Calculated properties

## a free-standing (001) film of 6 cation layers cut from polar orthorhombic (Pca21) HfO2, polar axis c, 1×2 cell, with 2 × (OH⁻ added on the positive face and H⁺ added on the negative face), doped with 1 La for Hf and 1 interstitial H per 52 Å² cell, dopants in the outermost cation layer at the polarization's positive face
LDA on r²SCAN+rVV10 geometries results
remark: not checked against measurements; includes a lasting rearrangement of the host; sensitive to the arrangement of H
ΔE_vac(doped) − ΔE_vac(undoped) with ΔE_vac taken as positive minus negative polar face: -0.44 eV

## free-standing (001) slab of polar orthorhombic (Pca21) HfO₂ with 6 cation layers, c-axis polarization, 1×2 cell (52 Å²) containing 1 O vacancy and 2 Lu in place of Hf, the dopants in the outermost cation plane on the P+ side, with 2 OH⁻ adsorbed on P+ and 2 H⁺ on P−
r²SCAN+rVV10 results
remark: not checked against measurements; includes a lasting rearrangement of the host; sensitive to the arrangement of H
ΔE_vac(doped) − ΔE_vac(undoped) with ΔE_vac taken as positive minus negative polar face: -0.10 eV

## free-standing (001) slab of polar orthorhombic (Pca21) HfO₂ with 6 cation layers, polar axis c, 1×2 cell, with 2 × (OH⁻ added on the positive face and H⁺ added on the negative face), doped with 1 Ta for Hf and 1 N for O per 52 Å² cell, dopants in the outermost cation layer at the polarization's negative face
PBEsol on r²SCAN+rVV10 geometries results
remark: not checked against measurements; includes a lasting rearrangement of the host; sensitive to the arrangement of H
ΔE_vac(doped) − ΔE_vac(undoped) with ΔE_vac taken as positive minus negative polar face: -1.42 eV

## free-standing (001) slab of polar orthorhombic (Pca21) HfO₂ with 6 cation layers, polar axis along c, 1×2 supercell (52 Å²) with 2 OH⁻ adsorbed on the positive surface and 2 H⁺ on the negative, 1 Zr substituting for Hf in the negative surface's outermost cation layer
LDA on r²SCAN+rVV10 geometries results
remark: not checked against measurements; sensitive to the arrangement of H
ΔE_vac(doped) − ΔE_vac(undoped) with ΔE_vac taken as positive minus negative polar face: 0.02 eV

## free-standing (100) slab of polar orthorhombic (Pca21) Hf₀.₅Zr₀.₅O₂ with 6 cation layers, polar axis c, Hf and Zr in alternate planes, 1×2 cell, bare, doped with 1 Ti for Hf per 51 Å² cell, dopants in the middle layers
PBEsol on r²SCAN+rVV10 geometries results
remark: not checked against measurements; the doped film is only metastable; its sign can depend on which middle layer the dopants took
dopant-induced change in the vacuum energy difference across the slab (surface with higher E_vac before doping minus the opposite surface): -0.01 eV

## free-standing (001) slab of polar orthorhombic (Pca21) HfO₂ with 6 cation layers, polar axis c, 1×2 cell, with 2 × (OH⁻ added on the positive face and H⁺ added on the negative face), doped with 1 Nb for Hf and 1 N for O per 52 Å² cell, dopants in the outermost cation layer at the polarization's negative face
r²SCAN+rVV10 results
remark: not checked against measurements; sensitive to the arrangement of H
ΔE_vac(doped) − ΔE_vac(undoped) with ΔE_vac taken as positive minus negative polar face: -1.30 eV

## a free-standing (001) film of 6 cation layers cut from polar orthorhombic (Pca21) HfO2, polar axis c, 1×2 cell, with 2 × (OH⁻ added on the positive face and H⁺ added on the negative face), doped with 1 Mg for Hf and 1 O vacancy per 52 Å² cell, dopants in the outermost cation layer at the polarization's negative face
r²SCAN+rVV10 results
remark: not checked against measurements; sensitive to the arrangement of H
ΔE_vac(doped) − ΔE_vac(undoped) with ΔE_vac taken as positive minus negative polar face: -0.11 eV

## free-standing (001) slab of polar orthorhombic (Pca21) HfO₂ with 6 cation layers, c as the polar axis, per 1×2 cell of area 52 Å²: 1 Ba replacing Hf in the innermost layers, 1 O missing, negative surface decorated with 2 H⁺ and positive surface with as many OH⁻
PBEsol on r²SCAN+rVV10 geometries results
remark: not checked against measurements; the doped film is only metastable; includes a lasting rearrangement of the host; sensitive to the arrangement of H; its sign can depend on which middle layer the dopants took
ΔE_vac(doped) − ΔE_vac(undoped) with ΔE_vac taken as positive minus negative polar face: -0.41 eV

## a free-standing (001) film of 6 cation layers cut from polar orthorhombic (Pca21) ZrO2, polar axis c, 1×2 cell, with 2 × (OH⁻ added on the positive face and H⁺ added on the negative face), doped with 2 Al for Zr and 1 O vacancy per 53 Å² cell, dopants in the outermost cation layer at the polarization's negative face
LDA on r²SCAN+rVV10 geometries results
remark: not checked against measurements; includes a lasting rearrangement of the host; sensitive to the arrangement of H
ΔE_vac(doped) − ΔE_vac(undoped) with ΔE_vac taken as positive minus negative polar face: -0.99 eV

## free-standing (001) slab of polar orthorhombic (Pca21) Hf₀.₅Zr₀.₅O₂ with 6 cation layers, polar axis c, Hf and Zr in alternate planes, 1×2 cell, with 2 × (OH⁻ added on the positive face and H⁺ added on the negative face), doped with 2 La for Hf and 1 O vacancy per 53 Å² cell, dopants in the outermost cation layer at the polarization's positive face
r²SCAN on r²SCAN+rVV10 geometries results
remark: not checked against measurements; includes a lasting rearrangement of the host; sensitive to the arrangement of H
ΔE_vac(doped) − ΔE_vac(undoped) with ΔE_vac taken as positive minus negative polar face: -0.35 eV

## free-standing (001) slab of polar orthorhombic (Pca21) HfO₂ with 6 cation layers, c-axis polarization, 1×2 cell (52 Å²) containing 1 O vacancy and 2 Nd in place of Hf, the dopants in the outermost cation plane on the P− side, with 2 OH⁻ adsorbed on P+ and 2 H⁺ on P−
r²SCAN on r²SCAN+rVV10 geometries results
remark: not checked against measurements; sensitive to the arrangement of H
ΔE_vac(doped) − ΔE_vac(undoped) with ΔE_vac taken as positive minus negative polar face: 0.29 eV

## a free-standing (001) film of 6 cation layers cut from polar orthorhombic (Pca21) ZrO2, polar axis c, 1×2 cell, with 2 × (OH⁻ added on the positive face and H⁺ added on the negative face), doped with 2 N for O and 1 O vacancy per 53 Å² cell, dopants in the outermost cation layer at the polarization's negative face
PBEsol on r²SCAN+rVV10 geometries results
remark: not checked against measurements; sensitive to the arrangement of H
ΔE_vac(doped) − ΔE_vac(undoped) with ΔE_vac taken as positive minus negative polar face: -1.04 eV

## a free-standing (001) film of 6 cation layers cut from polar orthorhombic (Pca21) HfO2, polar axis c, 1×2 cell, with 2 × (OH⁻ added on the positive face and H⁺ added on the negative face), doped with 2 Al for Hf and 1 O vacancy per 52 Å² cell, dopants in the middle layers
PBEsol on r²SCAN+rVV10 geometries results
remark: not checked against measurements; the doped film is only metastable; sensitive to the arrangement of H; its sign can depend on which middle layer the dopants took
ΔE_vac(doped) − ΔE_vac(undoped) with ΔE_vac taken as positive minus negative polar face: -0.37 eV

## free-standing (001) slab of polar orthorhombic (Pca21) HfO₂ with 6 cation layers, polar axis along c, 1×2 supercell (52 Å²) with 2 OH⁻ adsorbed on the positive surface and 2 H⁺ on the negative, 1 Si substituting for Hf in the negative surface's outermost cation layer
PBEsol on r²SCAN+rVV10 geometries results
remark: not checked against measurements; includes a lasting rearrangement of the host; sensitive to the arrangement of H
ΔE_vac(doped) − ΔE_vac(undoped) with ΔE_vac taken as positive minus negative polar face: -1.42 eV

## a free-standing (001) film of 6 cation layers cut from polar orthorhombic (Pca21) HfO2, polar axis c, 1×2 cell, with 2 × (OH⁻ added on the positive face and H⁺ added on the negative face), doped with 1 Ca for Hf and 1 O vacancy per 52 Å² cell, dopants in the outermost cation layer at the polarization's negative face
r²SCAN+rVV10 results
remark: not checked against measurements; sensitive to the arrangement of H
ΔE_vac(doped) − ΔE_vac(undoped) with ΔE_vac taken as positive minus negative polar face: 0.04 eV

## free-standing (001) slab of polar orthorhombic (Pca21) Hf₀.₅Zr₀.₅O₂ with 6 cation layers, polar axis c, Hf and Zr in alternate planes, 1×2 cell, with 2 × (OH⁻ added on the positive face and H⁺ added on the negative face), doped with 2 Gd for Hf and 1 O vacancy per 53 Å² cell, dopants in the middle layers
r²SCAN+rVV10 results
remark: not checked against measurements; the doped film is only metastable; sensitive to the arrangement of H; its sign can depend on which middle layer the dopants took
ΔE_vac(doped) − ΔE_vac(undoped) with ΔE_vac taken as positive minus negative polar face: 0.20 eV